First-principles data

According to DFT-PBEsol, BaCa2MgSnSiO8 (space group P3) has a formation energy of -2.7 eV per atom.